formula, symmetry, system, theory, remark, O vacancy migration barrier along the lowest-energy path [eV]
BaBi2O4, C2/m, -, "r²SCAN+rVV10 (on a learned potential's structures, which DFT didn't relax again where its forces were small, with any size correction from that potential's own relaxations)", here with no correction for the supercell's size, 0.37
AlCrNiO4, Imma, "ion: O, by: vacancy, directions: 1", "r²SCAN+U (on a learned potential's structures, which DFT didn't relax again where its forces were small, with any size correction from that potential's own relaxations)", here with no correction for the supercell's size, 0.51